First-principles data

Calculations on Na3Ni2PdO6 (C2/m) with r2SCAN+U yield a calculated band gap of 0.00 eV.
With hybrid DFT (HSE06), we obtain for monoclinic Ru(TeO3)2 (No. 14) a calculated band gap of 2.09 eV.
With hybrid DFT (HSE06), we obtain for triclinic C20H16N14Ni (No. 2) a calculated band gap of 3.61 eV.
Calculations on SrPdGeO5 (C2/c) with DFT (r2SCAN) yield a calculated band gap of 0.18 eV.
Calculations on monoclinic C12H11BrO2 (No. 4) with hybrid DFT (HSE06) yield a calculated band gap of 4.32 eV.
With hybrid DFT (HSE06), we obtain for orthorhombic K2Am2Ti3O10 (No. 42) a calculated band gap of 2.60 eV.
With DFT (r2SCAN), we obtain for monoclinic K2NpHfS4 (No. 10) a calculated band gap of 0.00 eV.
Calculations on tetragonal YAgO (No. 129) with hybrid DFT (HSE06) yield a calculated band gap of 0.00 eV.
Calculations on monoclinic Ca2Mn(BO3)2 (No. 12) with r2SCAN+U yield a calculated band gap of 3.62 eV.
Calculations on monoclinic Tl2Ag2NpSe4 (No. 12) with hybrid DFT (HSE06) yield a calculated band gap of 1.50 eV.
With hybrid DFT (HSE06), we obtain for trigonal Bi3OBr7 (No. 156) a calculated band gap of 2.75 eV.
Calculations on monoclinic Cs3La2YSe6 (No. 12) with r2SCAN+rVV10 yield a calculated band gap of 2.36 eV.
Calculations on TlMgCrF6 (Ima2) with hybrid DFT (HSE06) yield a calculated band gap of 5.43 eV.
Calculations on HgCd4S5 (R3m) with hybrid DFT (HSE06) yield a calculated band gap of 1.54 eV.
Calculations on C18H13NO (C2/c) with r2SCAN+rVV10 yield a calculated band gap of 2.55 eV.
Calculations on trigonal ordered MoTe1.5S0.5 (No. 156) with hybrid DFT (HSE06) yield a calculated band gap of 0.58 eV.
Calculations on rhombohedral BaSrRhGe (No. 160) with r2SCAN+rVV10 yield a calculated band gap of 0.00 eV.
With DFT (r2SCAN), we obtain for orthorhombic Ca3Mg4Ga4 (No. 71) a calculated band gap of 0.00 eV.
Calculations on rhombohedral BSeF (No. 160) with hybrid DFT (HSE06) yield a calculated band gap of 4.05 eV.
Calculations on AlSn4Sb5 (R3m) with hybrid DFT (HSE06) yield a calculated band gap of 0.48 eV.
Calculations on triclinic K2MnSe2S (No. 2) with r2SCAN+rVV10 yield a calculated band gap of 0.36 eV.
With hybrid DFT (HSE06), we obtain for C5H5ClCuN3O2 (P21/c) a calculated band gap of 1.87 eV.
With hybrid DFT (HSE06), we obtain for monoclinic LiNiF4 (No. 14) a calculated band gap of 3.05 eV.
With hybrid DFT (HSE06), we obtain for hexagonal ZnWN2 (No. 194) a calculated band gap of 0.96 eV.